Computed values

1. V_O with added N near the a-SiO2/a-InGaZnO4 interface (model 2), d_int = 1.2 Å (in a-InGaZnO4, from interface #1): HSE06 (remark: one site in one model; the glass itself may hold the carrier; this method missed its lab check) +1/0 trap level above the valence band edge of amorphous InGaZnO4 2.05 eV
2. oxygen-vacancy–hydrogen complex near the interface of an amorphous Al2O3 film on amorphous InGaZnO4, d_int = 5.1 Å (in a-Al2O3, from interface #2): HISS (remark: one site in one model; one charge is only metastable; the passivant doesn't stay bonded at the defect; includes a wider rearrangement of the stack; its depth differs with its charge; the same calculation in HSE06 missed its lab check) +3/+2 trap level above the valence band edge of amorphous InGaZnO4 6.30 eV, +3/+1 trap level above the valence band edge of amorphous InGaZnO4 3.84 eV